When Ti-alloyed polar Pca2₁ HfO2 with Ti on 18.8% of cation sites (fully relaxed Hf26Ti6O64 supercell, one special quasi-random structure) is calculated with r²SCAN+rVV10, the mean static permittivity (at fixed strain) is 27.3, the static permittivity along the long axis a (at fixed strain) is 23.1, the static permittivity along b (at fixed strain) is 30.4 and the static permittivity along the polar axis c (at fixed strain) is 28.4. We ran r²SCAN+rVV10 on tetragonal P42/nmc Hf0.5Zr0.5O2 with Sr substituting 3.12% of the cation sites and charge-compensating vacancies on 1.56% of the O sites (lattice-matched to the polar phase's (001) plane under -1% biaxial strain, own minimum-energy orientation, cation disorder from a single Zr16Hf15SrO63 SQS) (remark: this method missed its lab check; linear only in small fields) and found that its mean static permittivity (at fixed strain) is 59.5, its static permittivity normal to the film (at fixed strain, with its fourfold axis in the film's plane) is 85.1, its lowest principal static permittivity (at fixed strain) is 20.8, its middle principal static permittivity (at fixed strain) is 62.5 and its highest principal static permittivity (at fixed strain) is 95.1. We ran GGA-PBEsol on polar orthorhombic (Pca21) Hf0.5Zr0.5O2 with La on 6.25% of the cation sites and Ta on 6.25% of the cation sites ((001) film, 0% biaxial strain, one Hf14Zr14La2Ta2O64 SQS) (remark: not checked against measurements) and found that its mean static permittivity (at fixed strain) is 26.4, its static permittivity normal to the film (at fixed strain) is 26.9, its mean optical permittivity is 5.37, its static permittivity along the long axis a (at fixed strain) is 22.8, its static permittivity along b (at fixed strain) is 29.4 and its static permittivity along the polar axis c (at fixed strain) is 26.9. We ran r²SCAN+rVV10 on the P21/c phase of ZrO2 (film constrained in plane to the (001) net of the polar phase, biaxially strained by +1%, in its own energetically favored orientation) (remark: not checked against measurements) and found that its mean static permittivity (at fixed strain) is 20.6, its static permittivity normal to the film (at fixed strain, with its long axis along the film's normal and its twofold axis in the film's plane) is 16.8, its mean optical permittivity is 4.92, its lowest principal static permittivity (at fixed strain) is 16.5, its middle principal static permittivity (at fixed strain) is 22.2 and its highest principal static permittivity (at fixed strain) is 23.1. When NaCl-type MgO with 6 Be substituted for Mg per 16 formula units (most stable configuration found, fully relaxed, P1 symmetry, pseudocubic a ≤ b ≤ c, clamped single-domain values at 0 K) is calculated with GGA-PBEsol (remark: the same calculation in r2SCAN+rVV10 missed its lab check; the rock-salt cell is probably only metastable; the rock-salt cell is far from its ideal form; r2SCAN+rVV10 misses the rise in permittivity seen in real (Be,Mg)O films), the mean static permittivity is 11.4, the static permittivity along a is 8.00, the static permittivity along b is 7.01 and the static permittivity along c is 19.2. When Pca2₁ Hf0.5Zr0.5O2 with 6.25% La on cation sites, compensated by vacancies on 1.56% of O sites ((111) film, +1% biaxial strain, one Hf15Zr15La2O63 SQS) is calculated with r2SCAN meta-GGA (remark: not checked against measurements), the mean static permittivity (at fixed strain) is 26.2, the static permittivity normal to the film (at fixed strain) is 25.3, the mean optical permittivity is 4.83, the static permittivity along the long axis a (at fixed strain) is 22.3, the static permittivity along b (at fixed strain) is 27.4 and the static permittivity along the polar axis c (at fixed strain) is 28.9. We ran r2SCAN meta-GGA on polar orthorhombic (Pca21) Hf0.25Zr0.75O2 with Ba on 6.25% of the cation sites and compensating vacancies on 3.12% of the O sites (stress-free, one quasi-random Zr23Hf7Ba2O62 cell) and found that its mean static permittivity (at fixed strain) is 25.8, its static permittivity along the long axis a (at fixed strain) is 23.1, its static permittivity along b (at fixed strain) is 25.8 and its static permittivity along the polar axis c (at fixed strain) is 28.5. When silicon-doped tetragonal-phase ZrO2 (P42/nmc), doping level 12.5% of cation sites (fully relaxed Zr28Si4O64 supercell, one special quasi-random structure) is calculated with r²SCAN+rVV10 (remark: this method missed its lab check; the tetragonal cell is distorted, and is tetragonal only on average), the mean static permittivity (at fixed strain) is 28.0, the lowest principal static permittivity (at fixed strain) is 18.6, the middle principal static permittivity (at fixed strain) is 31.6 and the highest principal static permittivity (at fixed strain) is 33.9. We ran r²SCAN+rVV10 on monoclinic P21/c ZrO2 with 12.5% cation-site Y doping and 3.12% of O sites vacant for charge compensation (fully relaxed Zr28Y4O62 supercell, one special quasi-random structure) and found that its mean static permittivity (at fixed strain) is 19.3, its mean optical permittivity is 4.70, its lowest principal static permittivity (at fixed strain) is 16.6, its middle principal static permittivity (at fixed strain) is 19.8 and its highest principal static permittivity (at fixed strain) is 21.5. We ran r2SCAN meta-GGA on tetragonal P42/nmc Hf0.5Zr0.5O2 with La substituting 12.5% of the cation sites and charge-compensating vacancies on 3.12% of the O sites (lattice-matched to the polar phase's (111) plane under 0% biaxial strain, own minimum-energy orientation, cation disorder from a single Hf14Zr14La4O62 SQS) (remark: the same calculation in r2SCAN+rVV10 missed its lab check; the tetragonal cell is distorted, and is tetragonal only on average) and found that its mean static permittivity (at fixed strain) is 33.8, its static permittivity normal to the film (at fixed strain, with its fourfold axis at about 55° to the film's normal) is 29.3, its lowest principal static permittivity (at fixed strain) is 27.5, its middle principal static permittivity (at fixed strain) is 32.6 and its highest principal static permittivity (at fixed strain) is 41.2. We ran r2SCAN meta-GGA on ZrO2, tetragonal, S.G. P42/nmc, cation sites 3.12% La and 3.12% Nb (fully relaxed Zr30LaNbO64 supercell, one special quasi-random structure) (remark: the same calculation in r2SCAN+rVV10 missed its lab check) and found that its mean static permittivity (at fixed strain) is 57.7, its lowest principal static permittivity (at fixed strain) is 18.9, its middle principal static permittivity (at fixed strain) is 72.7 and its highest principal static permittivity (at fixed strain) is 81.6. We ran DFT-LDA on polar orthorhombic (Pca21) Hf0.5Zr0.5O2 with Lu on 12.5% of the cation sites and Ta on 12.5% of the cation sites (fully relaxed Hf12Zr12Lu4Ta4O64 supercell, one special quasi-random structure) and found that its mean static permittivity (at fixed strain) is 23.1, its static permittivity along the long axis a (at fixed strain) is 20.7, its static permittivity along b (at fixed strain) is 25.7 and its static permittivity along the polar axis c (at fixed strain) is 23.0.